{"compound": "CuGaSi2O6", "space_group": "R3", "system": "+2% biaxial strain in the (0001) plane", "method": "GGA-PBEsol", "mean atomic volume [Å^3/atom]": 9}
{"compound": "NbW2S3Te3", "space_group": "Cm", "system": "under biaxial strain of +2.4% in the (100) plane, other dimensions fixed", "method": "HSE06+D3(BJ)", "theoretical E_g [eV]": 0.0}